Calculated properties

Cs2TlSbCl6 [Fm-3m, cubic] by DFT (r2SCAN) => effective mass of electrons 0.38 m0
InTeI [Cmc21] by HSE06+D3 => net magnetization 0.00 μ_B/atom